Simulation summary

When an individual tungsten adatom on a two-monolayer pseudomorphic rhodium film on Ir(111) is calculated with transition-state theory on RPBE with PBEsol's prefactor (remark: not checked against measurements; the added element's arrangement is assumed), the surface-diffusion hop rate per path, lowest-barrier direction, 25 °C is 10000 s⁻¹, the surface-diffusion hop rate per path, lowest-barrier direction, 100 °C is 520000 s⁻¹, the surface-diffusion hop rate per path, lowest-barrier direction, 250 °C is 4.4e+07 s⁻¹ and the surface-diffusion hop rate per path, lowest-barrier direction, 400 °C is 5.2e+08 s⁻¹.
When an O atom (bonded to 1 Ga and 2 Zn; 3.14 Å from the defect) at an O vacancy (charge +2; the missing O was bonded to 1 In, 1 Ga and 1 Zn; nearest metals Ga at 2.4 Å, In at 2.5 Å, Zn at 2.6 Å, Ga at 2.8 Å and Zn at 3.3 Å) in low-density a-InGaZnO4 model with ρ = 5.24 g·cm⁻³ is calculated with r²SCAN (remark: such values missed their lab check; a learned potential made the glass), the ¹⁷O C_Q is 4.96 MHz and the quadrupolar asymmetry parameter ηQ is 0.21.
When cyclo[CCHCHCHCH] adsorbed on Mo/N-terminated β-Mo2N(001) is calculated with RPBE//rev-vdW-DF2 (remark: the same calculation in rev-vdW-DF2 missed its lab check), the formation energy relative to CH4(g) and H2(g) is 6.01 eV.
We ran rev-vdW-DF2//r2SCAN+rVV10 on the reaction Ga* + F* + C2H6(g) → Ga(C2H5)* + HF(g) at the added Ga atom (originally bonded to 6 F) on GaF3(01-12) + 1 GaF3 unit (surface unit cell of 2.01 nm²) (remark: not checked against measurements) and found that its reaction energy of the ligand's uptake is 0.32 eV.
When the wet-etch step in which aqueous F⁻ breaks the Sn-O bond of the SnO cluster model Sn(OH)-OSnOH (extra explicit waters: 3, etchant: 1 M, path: new group binds to the metal first) is calculated with r2SCAN-D4/SMD//B3LYP-D4 (remark: this method missed its lab check; includes the metal's uptake of water; the metal may hold too few waters; forms with a further bridge, which can be much lower, were left out), the reactant-complex free energy at 25 °C, referenced to the free reactants is -64.8 kJ mol⁻¹, the ΔG‡(TS1) vs. separated reactants (Sn–F formation, 25 °C) is -44.0 kJ mol⁻¹, the intermediate free energy referenced to the free reactants (bond not yet broken, entering group other than water bonded to the metal, 25 °C) is -88.3 kJ mol⁻¹, the ΔG of TS2 vs. separated reactants (Sn–O cleavage, 25 °C) is -64.4 kJ mol⁻¹ and the product-complex free energy at 25 °C, referenced to the free reactants is -69.9 kJ mol⁻¹.
We ran PBEsol on HSE06 geometries on Rh_Ge in argutite (GeO2) (charge 0, spin 1/2, about D2h symmetry, nucleus: O with 2 Ge at 1.86 to 1.89 Å and 1 Rh at 1.95 Å, 1.95 Å from the atom with the most spin, mean of 4 alike) and found that its ¹⁷O hyperfine coupling (Axx + Ayy + Azz)/3 is -2.36 MHz, its axial component of the ¹⁷O hyperfine tensor, (A∥ − A_iso)/2 is -8.29 MHz, its ¹⁷O nuclear quadrupole coupling e²Qq/h is 7.73 MHz and its spin density integrated over the atom's Voronoi cell is 0.048 electrons.
We ran RPBE//rev-vdW-DF2 on cyclo-CH(O)CHCHCHCHCH_ads at the Rh(100) surface (remark: the same calculation in rev-vdW-DF2 missed its lab check) and found that its formation energy (gas-phase references: H2O, CH4, H2) is 7.67 eV.
We ran transition-state theory with Eckart tunneling on PW6B95-D3(BJ)//ωB97X-D3(BJ) on the gas-phase oxidative addition WCp2 + H2 → WH2Cp2 (remark: the same calculation in ωB97M-V missed its lab check on rates; spin-contaminated; needs a change of spin, so may be far slower; another path, which needs no crossing of spins, may set the rate; may be far slower at low pressure; strong spin-orbit coupling is left out) and found that its singlet-channel log₁₀[k∞(100 °C)/(cm³ molecule⁻¹ s⁻¹)] is -16.4, its singlet-channel log₁₀[k∞(200 °C)/(cm³ molecule⁻¹ s⁻¹)] is -15.2, its singlet-channel log₁₀[k∞(300 °C)/(cm³ molecule⁻¹ s⁻¹)] is -14.4 and its singlet-channel log₁₀[k∞(400 °C)/(cm³ molecule⁻¹ s⁻¹)] is -13.8.